Calculated properties

MgAgAu (Imm2); r²SCAN; EFG asymmetry parameter η at the Mg site: 0.27
NiPd₃Au₄ (I4/mmm); r²SCAN + SOC; MAE per unit volume: 0.0007 MJ/m³; magnetocrystalline anisotropy energy: 0.0006 meV per magnetic atom
PuNi₄Cd (F4̄3m); r²SCAN; mean Pu Bader volume: 18.2 Å3; mean Ni Bader volume: 12.8 Å3; mean Cd Bader volume: 16.3 Å3
WCo₈ (I4/mmm); r²SCAN + SOC; mL(W) with spins along the c direction: 0.043 μB; orbital moment per W atom (M ∥ a): 0.075 μB
BaCu(TeO₃)₂ (C2/c); r²SCAN; Cu root mean square displacement (1D RMSD) at 298 K: 0.108 Å; Te root mean square displacement (1D RMSD) at 298 K: 0.105 Å
Ca₄Nb₂O₉ (P2₁/c), Ca self-interstitial, optimal growth conditions for forming the defect; r²SCAN with HSE06 band edges (remark: further charges may be stable); defect formation energy ΔHD,q (q = +1, EF = EV): 0.39 eV
CsRbAu₄P₂ (I4̄m2); r²SCAN+rVV10; Au-site Vzz: -59.3 ×10²¹ V/m²; EFG asymmetry parameter η at the Au site: 0.48; abs(CQ) for Au: 785 MHz; highest NQR transition frequency for Au: 407 MHz
K2CuIn3Se6 (C2/c), on the r2SCAN+rVV10 structure; G0W0@HSE06; theoretical Eg (direct): 2.41 eV
3C-silicon carbide (F4̄3m), Mn diffusing interstitially, charge state +1; r²SCAN (remark: only the highest hops were relaxed with spin polarisation; At the saddle of hop 1, ⟨S²⟩ is above 1, so a quintet or higher spin is mixed in too; At the saddle of hop 1 the triplet is lower still, by 0.15 eV, so the defect may change its spin there; Yamaguchi's spin projection, with the triplet's ⟨S²⟩ of 2.58, would put the pure singlet at the saddle of hop 1 at roughly 3.7 eV; If the spin changes on the way, to 4 unpaired electrons, the barrier in r2SCAN could be as low as 2.45 eV; If the spin changes on the way, to 2 unpaired electrons, the barrier in r2SCAN in the smaller cell could be as low as 3.25 eV); migration energy along at least the [0 1 1̄] direction: 3.45 eV
P₃Te₂O₁₂ (R3̄); r²SCAN; theoretical Eg (direct): 0.61 eV; theoretical SOC-corrected band gap: 0.61 eV
BaIn₂O₄ (P2₁/c), Ba on the In site, 4e position (0.44, 0.25, 0.45), grown under conditions most conducive to this defect; r²SCAN with HSE06 band edges; defect formation energy ΔHD,q (q = +1, EF = EV): 0.93 eV; defect formation energy ΔHD,q (q = -1, EF = EV): 2.97 eV
glassy Hf₃₃.₃₃O₆₆.₆₇ (at.%), Fe substituting for Hf; HSE (remark: this method failed its lab check; a learned potential made the glass; often metastable); site-to-site spread (1σ) of the (-2/-3) transition level above the valence band maximum: 0.36 eV